Computed values

## wurtzite GaN in P63mc, Sr on Ga's site, charge 0, spin 1/2, about Cs symmetry, nucleus: Ga with 4 N at 1.92 to 1.96 Å, 1.96 Å from the atom with the most spin, mean of 2 alike
PBEsol on HSE06 geometries results
⁶⁹Ga quadrupole coupling constant: 15.7 MHz
site spin magnetisation (Voronoi-cell integration): -0.003 electrons